First-principles data

rev-vdW-DF2 run on CH2C adsorbed on Ni(111) finished: d(C_ads–Ni_surf), shortest = 1.84 Å, adsorbate C–C bond length = 1.38 Å, internal C-H bond length of the adsorbate = 1.09 Å
rev-vdW-DF2 run on Cp adsorbed on Al/Ni-terminated NiAl(110) precovered with 3.7 I per nm², slab cell with a surface area of 1.64 nm² finished: d(C_ads–Ni_surf), shortest = 2.14 Å, d(C_ads–Al_surf), shortest = 2.13 Å, longest C-C bond length in the adsorbate = 1.48 Å